Crystal; Symmetry; System; Theory; Remark; Result
Ba2Sr2InGa3Al4; I4mm; +3% shear strain between [110] and [001]; rev-vdW-DF2; -; calculated electronic band gap 0.00 eV
Sn7Se5Te2; R-3m, no. 166; sheared by +4.5% between the [11-20] and [0001] axes; SevenNet-0 (machine-learned potential); without LO-TO splitting; maximum zone-center phonon frequency (no LO-TO splitting) 158 cm^-1
Mg3N2; P63/mmc, no. 194; (0001) biaxial strain, ε = -1.5%; SevenNet-0 (machine-learned potential); -; "strain energy per atom 5.051 meV per atom; ⟨σ∥⟩ (tension positive) -4.294 GPa"
LaSc2N; R-3m, no. 166; with the lattice vectors of YSc2N; PBEsol; -; calculated electronic band gap 0.00 eV